DFT results

CCSD(T)//ωB97X-D3(BJ) run on vapor-phase conversion of RhCl(CO) into Rh(C2H5)ClI(CO) via CH3CH2I oxidative addition (remark: the same calculation in ωB97M-V missed its lab check on activation energies; backside and radical paths weren't searched; its basis overbinds saddles with such heavy atoms, so the barrier is probably too low) finished: activation enthalpy at 298 K (from separated reactants, triplet path) = 18.7 kJ/mol
transition-state theory on r2SCAN+rVV10 run on a-SiO2 slab with 4.1 surface OH per nm², reaction [C5H9O2]* + Ru(tmm)(CO)3 → [C5H9O2]Ru(tmm)(CO)2* + CO (Ru(tmm)(CO)3 = tricarbonyl(trimethylenemethane)ruthenium) at a full inhibitor layer of pivalic acid (bound by tBuCOOH + OH* → C5H9O2* + H2O; 2.8 per nm²), 10 Pa gas pressure, 1.45 nm² cell (remark: not checked against measurements; an unconfirmed saddle; one patch of a glass that a learned potential made; the slab has a lower form; with estimated vibrations) finished: log10 of the net rate per site in s⁻¹, ignoring competing reactions (150 °C) = -20.5, log10 of the net rate per site in s⁻¹, ignoring competing reactions (250 °C) = -16.9, log10 of the net rate per site in s⁻¹, ignoring competing reactions (350 °C) = -14.5
r2SCAN-D4//ωB97X-D3(BJ) run on IrH(PF3)2 → IrH(PF3) + PF3 (gas phase) (remark: not checked against measurements) finished: bond dissociation energy at 0 K = 2.15 eV
a mean-field microkinetic model on r2SCAN+rVV10//rev-vdW-DF2 (worse than guessing on published processes) run on IrSi thermal ALD (Ir(CH2CHCH2)3 → SiH3CH3 pulse sequence) on IrSi(011) (Si-terminated, b < a < c), doses: 10 Pa for 2 s then 100 Pa for 10 s, with 5 s purges (remark: this model missed its lab check; growth from the precursor alone may be false; the model has no sink for the precursor's carbon, so any that stays limits growth; no growth of IrSi, with solid C favoured; that may be false, as this functional puts deposition too far uphill; not yet steady) finished: net Ir growth per cycle (100 °C) = 0.00 atoms/nm², net Si growth per cycle (100 °C) = 0.00 atoms/nm², net Ir growth per cycle (200 °C) = 0.00 atoms/nm², net Si growth per cycle (200 °C) = 0.0059 atoms/nm²
GGA-PBEsol run on NiAs-type BiRh in P6_3/mmc, #194, at the r2SCAN equilibrium geometry (remark: the lattice has imaginary phonons at 295 K in one or more functionals) finished: mean Fermi velocity = 7.21 ×10⁵ m/s
HISS run on m-hafnium(IV) oxide, substitutional palladium impurity at the hafnium site (Pd_Hf), M_tot = 2 μ_B at q = +2, M_tot = 1 μ_B at q = +1 (remark: the host itself traps this carrier about as well; this method missed its lab check) finished: transition level above valence band (+2/+1) = 0.76 eV, transition level below conduction band (+2/+1) = 5.82 eV
r2SCAN+rVV10//rev-vdW-DF2 run on adlayer of Cp on Ru/Si-terminated CsCl-type RuSi(110), surface cell area 1.7 nm² (remark: not checked against measurements) finished: mean formation energy per adsorbate (0.6 per nm², against CH4(g) and H2(g)) = 5.83 eV, mean formation energy per adsorbate (1.2 per nm², against CH4(g) and H2(g)) = 5.80 eV, mean formation energy per adsorbate (1.8 per nm², against CH4(g) and H2(g)) = 5.92 eV, mean formation energy per adsorbate (2.4 per nm², against CH4(g) and H2(g)) = 5.94 eV, mean formation energy per adsorbate (2.9 per nm², against CH4(g) and H2(g)) = 6.05 eV, mean formation energy per adsorbate (3.5 per nm², against CH4(g) and H2(g)) = 6.16 eV
LAK on r2SCAN geometries run on non-crystalline InGaZnO4, O atom (neighbours In at 2.02 Å (which has 4 O), In at 2.10 Å (6 O), In at 2.24 Å (4 O); 3.09 Å from the defect) at an O vacancy holding one H (charge 0; as H on metal; the missing O was bonded to 1 In, 1 Ga and 1 Zn; nearest metals Ga at 1.6 Å, In at 1.8 Å, Ga at 2.6 Å, Ga at 3.5 Å and Ga at 3.6 Å) (remark: not checked against measurements; a learned potential made the glass; the structure isn't a minimum in HSE06; this form is never the stable one in HSE06) finished: isotropic ¹⁷O hyperfine coupling = -65.5 MHz, principal ¹⁷O hyperfine value (smallest in size) = -55.1 MHz, principal ¹⁷O hyperfine value (middle in size) = -55.2 MHz, principal ¹⁷O hyperfine value (largest in size) = -86.2 MHz